DFT results

compound	space group	method	remark	ΔH_f [eV atom⁻¹]
MgSb2	P21/m	PBE	doubtful: it includes the strain energy of another functional's geometry	-0.07
Na9Sn4	Cmcm	LDA	doubtful: it includes the strain energy of another functional's geometry	-0.18
TiAgCu2	Fm-3m	PET-OMat-S (machine-learned potential)	-	0.00
In3Al2AsSb4	R3m	LAK	doubtful: it includes the strain energy of another functional's geometry	-0.25